Calculated properties

- initially bare RuAl(110), after adsorbing 4.0 N per nm², 1.00 nm² cell: r2SCAN+rVV10 (remark: r2SCAN+rVV10's magnetism here may be an artefact) mean Bader charge (added N bonded to 1 Al and 2 Ru) -1.18 e, mean N-Ru bond length (added N bonded to 1 Al and 2 Ru) 1.860 Å, mean N-Al bond length (added N bonded to 1 Al and 2 Ru) 1.967 Å
- hydroxylated α-Al<sub>2</sub>O<sub>3</sub>(0001) with 15.3 × 10¹⁴ bridging OH cm⁻² and 0.7 × 10¹⁴ adsorbed HCl cm⁻², A = 1.37 nm² per surface cell: r2SCAN+rVV10 mean Bader charge (added Cl held by hydrogen bonds alone) -0.75 e
- surface-hydroxylated hexagonal La<sub>2</sub>O<sub>3</sub>(0001) with a rearranged, OH-bearing structure, after replacement of 10.0 × 10¹⁴ OH/cm² with Cl, A = 1.20 nm² per surface cell: r2SCAN+rVV10 (remark: a rebuilt layer, which a real surface needn't reach) average Bader charge of added Cl bonded to 3 La, at least one of which lies more than 0.6 Å above it -0.79 e, mean bond length d_Cl–La of an added Cl atom bound to 3 La with at least one of them over 0.6 Å higher than itself 3.072 Å
- fluorinated (001) surface of monoclinic HfO<sub>2</sub>, with 7.6 bridging F per nm², after adsorbing 7.6 HF per nm², A = 1.05 nm² per surface cell: r2SCAN+rVV10 (remark: a rebuilt layer, which a real surface needn't reach; the starting surface has a lower form) mean net atomic charge (Bader) of added F with 1 Hf neighbors -0.75 e, mean F-Hf bond distance for added F coordinated to 1 Hf 1.990 Å
- initially bare monoclinic ZrO2(-111), after replacing 0.8 O per nm² by 2 F each, 1.33 nm² cell: r2SCAN+rVV10 mean net atomic charge (Bader) of added F with 1 Zr neighbors -0.78 e, mean F-Zr bond distance for added F coordinated to 1 Zr 2.061 Å
- initially bare diamond(100), with symmetric dimers (2×1), after adsorbing 11.9 F per nm², 1.01 nm² cell: r2SCAN+rVV10 (remark: r2SCAN+rVV10's magnetism here may be an artefact) mean net atomic charge (Bader) of added F with 1 C neighbors -0.65 e, mean F-C bond distance for added F coordinated to 1 C 1.352 Å
- α-cristobalite SiO2(101) with 4.9 single silanols per nm², after replacing 0.6 OH per nm² by F, 1.63 nm² cell: r2SCAN+rVV10 mean net atomic charge (Bader) of added F with 1 Si neighbors -0.87 e, mean F-Si bond distance for added F coordinated to 1 Si 1.581 Å
- HF/GaAs(110) (4.4 molecules nm⁻² adsorbed on the clean surface), A = 1.35 nm² per surface cell: r2SCAN+rVV10 mean net atomic charge (Bader) of added H with 1 As neighbors -0.13 e, mean H-As bond distance for added H coordinated to 1 As 1.504 Å
- initially bare Mo(100), after adsorbing 5.1 F per nm², 0.79 nm² cell: r2SCAN+rVV10 (remark: r2SCAN+rVV10's magnetism here may be an artefact) mean net atomic charge (Bader) of added F with 2 Mo neighbors -0.73 e, mean F-Mo bond distance for added F coordinated to 2 Mo 2.118 Å
- hydroxylated β-Ga<sub>2</sub>O<sub>3</sub>(010) (5.8 terminal and 5.8 bridging OH/nm²) after adsorption of 1.5 HCl/nm², A = 1.37 nm² per surface cell: r2SCAN+rVV10 mean net atomic charge (Bader) of added Cl with 1 Ga neighbors -0.65 e, mean Cl-Ga bond distance for added Cl coordinated to 1 Ga 2.229 Å
- Si(111), with one H on each top Si atom, after replacing 2.6 H per nm² by Cl, 1.15 nm² cell: r2SCAN+rVV10 mean net atomic charge (Bader) of added Cl with 1 Si neighbors -0.77 e, mean Cl-Si bond distance for added Cl coordinated to 1 Si 2.084 Å
- originally adsorbate-free amorphous InGaZnO<sub>4</sub> following an uptake of 0.9 HBr per nm², A = 1.16 nm² per surface cell: r2SCAN+rVV10 (remark: one patch of a glass that a learned potential made) mean net atomic charge (Bader) of added Br with 2 Zn neighbors -0.56 e, mean Br-Zn bond distance for added Br coordinated to 2 Zn 2.482 Å